N substituting for the Ge atom at a dangling-bond site (three Ge back bonds) near the GeO2/Ge(001) interface, in the germanium, 1.5 Å away from interface 2 by r²SCAN (remark: one site in one model; not checked against measurements) -> passivation reaction energy (negative if exothermic) exchanging atoms with N2 molecules and Ge (Fermi level at mid-gap of Ge) 0.06 eV
transformation of HOCl plus SiH(OH)(SiH3)2 into HCl plus Si(OH)2(SiH3)2 under aqueous conditions, in pure water, 1 M undissociated molecules, continuum solvation only by r²SCAN-D4/SMD//B3LYP-D4 (remark: checked against only a few measurements) -> Gibbs energy of reaction at 25 °C -344.3 kJ/mol